Calculations on W3Ta2Ti (P4/mmm) with AM05 yield a density of states within about 0.2 eV of the Fermi level of 1.058 states/eV per atom. With HSE06, we obtain for Zr2VCN2 (Imm2) a density of states within about 0.2 eV of the Fermi level of 0.375 states/eV per atom. With SOGGA, we obtain for FeMgO2 (P4/mmm) a density of states within about 0.2 eV of the Fermi level of 0.568 states/eV per atom, a mean Fermi velocity of 2.329 10⁵ m/s, a spin polarisation near the Fermi level of -84.08 % and a largest spin moment on one atom of 3.573 μB. Calculations on InNi2Nb (Fm-3m) with SOGGA yield a density of states within about 0.2 eV of the Fermi level of 0.638 states/eV per atom and a mean Fermi velocity of 3.188 10⁵ m/s. With r²SCAN, we obtain for Al3B2N4Sb (R3m) a density of states within about 0.2 eV of the Fermi level of 0.078 states/eV per atom. Calculations on PtCu2Zn3 (P4/mmm) with HSE06 yield a density of states within about 0.2 eV of the Fermi level of 0.225 states/eV per atom, an elastic constant C11 of 148.0 GPa, an elastic constant C12 of 121.8 GPa, an elastic constant C13 of 128.4 GPa, an elastic constant C33 of 107.9 GPa and an elastic constant C44 of 80.69 GPa. With MS1, we obtain for ZnPtAgSc (F-43m) a density of states within about 0.2 eV of the Fermi level of 0.449 states/eV per atom and a mean Fermi velocity of 7.131 10⁵ m/s. With MS-PBEl, we obtain for ScNbAs (P4/nmm) a density of states within about 0.2 eV of the Fermi level of 0.540 states/eV per atom. Calculations on Cu2YGeAs (I4mm) (constrained to the YRu2GeAs lattice) with r²SCAN (remark: doubtful) yield a density of states within about 0.2 eV of the Fermi level of 0.398 states/eV per atom. With HSE06, we obtain for HgMgS2 (I4_1/amd) a density of states within about 0.2 eV of the Fermi level of 0.103 states/eV per atom. Calculations on ScPd2Au (P4/mmm) with PBEsol yield a density of states within about 0.2 eV of the Fermi level of 0.194 states/eV per atom, a mean Fermi velocity of 3.816 10⁵ m/s, a shear modulus (Hill average) of 74.11 GPa, a Young's modulus (Hill average) of 194.0 GPa, an elastic constant C11 of 238.5 GPa and an elastic constant C12 of 133.1 GPa. With LDA, we obtain for Zn2Zr (P-62m) (remark: doubtful: the average over energy may be far from the value at the Fermi level itself, and can even change the other way) a density of states within about 0.2 eV of the Fermi level of 0.393 states/eV per atom. Calculations on AuLuGe (P6_3mc) with optB88-vdW yield a density of states within about 0.2 eV of the Fermi level of 0.188 states/eV per atom. With HISS+SOC, we obtain for AuPd2RhMg4 (R-3m) a density of states within about 0.2 eV of the Fermi level of 0.349 states/eV per atom. Calculations on Ti2Hf2N3 (I4/mmm) with optB86b-vdW yield a density of states within about 0.2 eV of the Fermi level of 0.586 states/eV per atom. With HSE06, we obtain for W3Nb2TaC3 (P3m1) a density of states within about 0.2 eV of the Fermi level of 0.284 states/eV per atom.